Simulation summary

Calculations on Mo replacing W (Mo$_{W}$) in WFeCo$_{2}$ (space group P4/mmm) (1/8 substitution) with hybrid DFT (HSE06) yield a mean density of states in a window of roughly ±0.4 eV centred on E$_{F}$ of 0.293 states/eV per atom. With SOGGA, we obtain for Sc substituting for Pt in VPt3 (space group Pm-3m) (1 in 24) a mean density of states in a window of roughly ±0.4 eV centred on E$_{F}$ of 0.994 states/eV per atom, a spin polarization ratio near the Fermi energy of 65.99 %, a net spin magnetization integrated over the cell of 12.34 μB and a largest local spin magnetic moment μ$_{spin}$ of 1.516 μB. Calculations on a neutral Pt vacancy (V$_{Pt}$) (next to 2 Hf, 8 Pt and 2 Sc) in ScHfPt$_{6}$ (space group P4/mmm) (32-site supercell) with r2SCAN+SOC yield a mean density of states in a window of roughly ±0.4 eV centred on E$_{F}$ of 0.407 states/eV per atom. With rMS-RPBEl, we obtain for D022 vanadium trialuminide a mean density of states in a window of roughly ±0.4 eV centred on E$_{F}$ of 0.261 states/eV per atom. Calculations on Hf$_{2}$Nb$_{2}$WC$_{5}$ (space group R3m) with r2SCAN+SOC yield a mean density of states in a window of roughly ±0.4 eV centred on E$_{F}$ of 0.273 states/eV per atom. With AM05+SOC, we obtain for Mg$_{2}$Y$_{4}$MnCrB$_{2}$ (space group I4/mmm) a mean density of states in a window of roughly ±0.4 eV centred on E$_{F}$ of 0.802 states/eV per atom, a largest local spin magnetic moment μ$_{spin}$ of 2.859 μB and a maximum on-site orbital magnetic moment (absolute value) of 0.025 μB. Calculations on Bi replacing Pb (Bi$_{Pb}$) in Pb$_{2}$FeNbO$_{6}$ (space group I4/mmm) (1/6 substitution) with DFT (PBEsol) (remark: not the ground state) yield a mean density of states in a window of roughly ±0.4 eV centred on E$_{F}$ of 0.213 states/eV per atom, a spin polarization ratio near the Fermi energy of -72.78 %, a net spin magnetization integrated over the cell of 14 μB and a largest local spin magnetic moment μ$_{spin}$ of 3.782 μB. With DFT (r2SCAN), we obtain for Co$_{2}$Pd$_{3}$Ni$_{3}$ (space group Cm) a mean density of states in a window of roughly ±0.4 eV centred on E$_{F}$ of 1.000 states/eV per atom, a spin polarization ratio near the Fermi energy of -71.94 % and a largest local spin magnetic moment μ$_{spin}$ of 2.114 μB. With DFT (LDA), we obtain for Ru$_{4}$Al$_{5}$Ge (space group Cmmm) a mean density of states in a window of roughly ±0.4 eV centred on E$_{F}$ of 0.227 states/eV per atom. With SOGGA11, we obtain for Si replacing Ti (Si$_{Ti}$) (12-fold site) in Ti$_{5}$Se$_{4}$ (space group I4/m) (1/15 substitution) a mean density of states in a window of roughly ±0.4 eV centred on E$_{F}$ of 0.739 states/eV per atom. Calculations on BaMgAl2Si (space group Imm2) with DFT (LDA) yield a mean density of states in a window of roughly ±0.4 eV centred on E$_{F}$ of 0.349 states/eV per atom. With mBEEF, we obtain for Zr$_{6}$FeAs$_{2}$ (space group P$\bar{6}$2m) a mean density of states in a window of roughly ±0.4 eV centred on E$_{F}$ of 0.874 states/eV per atom.